Computed values

| compound | symmetry | functional | remark | E_f [eV atom⁻¹] |
|---|---|---|---|---|
| HfMoV2O8 | P2, #3 | r²SCAN | doubtful: it includes the strain energy of another functional's geometry | -2.7 |
| NaMn2Ga3O8 | Pmna, #53 | PBE+U | - | -2.0 |
| BaNi2PbSi | I4mm, #107 | GGA-PBE | - | -0.3 |
| TiMo2C3 | P-6m2 | SevenNet-l3i5 (machine-learned potential) | - | -0.2 |